tetragonal LaV2Si2C (P4/mmm, no. 123) / HSE06 / density of states within about 0.2 eV of the Fermi energy 0.382 states/eV per atom / shear modulus (VRH average) 122.3 GPa / isotropic Young's modulus in the Voigt–Reuss–Hill (VRH) scheme 293.4 GPa / C11 353.7 GPa / C12 89.40 GPa / C13 77.79 GPa
hexagonal Nb4ZnAlC2 (niobium zinc aluminum carbide) (P-6m2, no. 187) / r²SCAN / density of states within about 0.2 eV of the Fermi energy 0.454 states/eV per atom